Formula, Symmetry, Method, Volume [Å³/atom]
trigonal tantalum niobium titanium carbide (Ta2NbTi3C3), No. 156, r2SCAN+D3(BJ)-ATM, 13.3